Within DFT-PBEsol, the (001) surface of Pd4Ag (Immm) (13.8 Å film) is found to have a work function φ of 5.1 eV.
Within DFT (r2SCAN), SrAgIn2(11-20) surface (R-3m) (d_slab = 7.0 Å) is found to have a work function φ of 3.6 eV.
The (100) surface of MgAgZn2 (I-4m2) (4.1 Å film) was studied in HISS (remark: doubtful), where its work function φ equals 3.7 eV.
TiW2(110) surface (I4/mmm) (d_slab = 11.1 Å) was studied in DFT (LDA), where its work function φ equals 5.0 eV.
The (001) surface of Ni3In4 (C2/m) (14.7 Å film) was studied in vdW-DF3-opt2, where its work function φ equals 4.4 eV.
Within HISS, a (110) surface slab of ZrTe (slab thickness of about 10 Å) (remark: doubtful: this k-mesh is coarse for a metal) is found to have a work function φ of 3.7 eV.
Within r²SCAN+SOC, the (100) surface of Pd3Sn (I4/mmm) (6.1 Å film) is found to have a work function φ of 4.6 eV.
La2PdAgGe2(11-20) surface (P-6m2) (d_slab = 6.6 Å) was studied in DFT-PBEsol, where its work function φ equals 3.8 eV.
Within DFT (LDA), Mg3Ir2RhGa3(10-10) surface (P-62m) (d_slab = 18.8 Å) is found to have a work function φ of 4.1 eV.
Y2PtAl(110) surface (P4/mmm) (d_slab = 7.5 Å) was studied in hybrid DFT (HSE06), where its work function φ equals 3.6 eV.
Within DFT-PBEsol, V3B2(101) surface (P4/mbm) (d_slab = 9.2 Å) is found to have a work function φ of 3.9 eV.
LaZr2Ga2(100) surface (I4/mmm) (d_slab = 6.4 Å) was studied in DFT-PBEsol, where its work function φ equals 3.4 eV.
LaHfNbN3(100) surface (P21/m) (d_slab = 16.7 Å) was studied in DFT (r2SCAN), where its work function φ equals 3.0 eV.
HfPtAl(10-10) surface (P-62m) (d_slab = 6.1 Å) was studied in DFT-PBEsol, where its work function φ equals 4.1 eV.
Within r²SCAN+SOC, CaAu2GaGe(100) surface (P4/nmm) (d_slab = 8.6 Å) is found to have a work function φ of 4.0 eV.
Pt4Cu3Al(100) surface (C2/m) (d_slab = 7.9 Å) was studied in hybrid DFT (HSE06) (remark: doubtful), where its work function φ equals 5.0 eV.